Simulation summary

[ωB97X-D3(BJ)] gaseous Te(iPr), name: isopropyltellurium (remark: a structure keeps a stray imaginary mode): Hirshfeld charge of the tellurium atom = 0.03 e, Hirshfeld (stockholder) charge of the propan-2-yl group = -0.03 e, Hirshfeld atomic spin population of tellurium = 0.93, Hirshfeld spin population on the isopropyl ligand = 0.07
[ωB97M-V with measured sublimation enthalpies] reaction Ru(CH3)Cp(CO)2(g) + 6 (CH3)2NNH2(g) → Ru(s) + 6 CH3NCH2(g) + 6 HCN(g) + 2 CO(g) + 10 H2(g) (remark: this method missed its lab check): heat of reaction at 298 K (ΔH) = 8.62 eV
[CCSD(T)//PBE0-D3(BJ)] gas-phase reaction MoCpMe(CO)3 + NH3 → MoCp(NH2)(CO)3 + CH4 (remark: not checked against measurements; the barrier from the reactants' complex may be much higher): Δ‡H (one step, 298 K, from separated reactants) = 235.3 kJ/mol
[r2SCAN+rVV10] amorphous RuO2 film on Ru(0001) bearing 3.8 OH/nm² (model of the native oxide on Ru), reaction MoCl5 → MoCl4* + Cl* at a full inhibitor layer of (dimethylamino)trimethylsilane (bound by SiMe3(NMe2) + H* → SiC3H9* + C2H7N; 2.5 per nm²), 1.57 nm² cell (remark: one patch of a glass that a learned potential made): q_Bader of the reacting Ru atom at the transition state = 1.27 e, q_Bader of the reacting Mo atom at the transition state = 1.89 e, q_Bader of the reacting Cl atom at the transition state = -0.54 e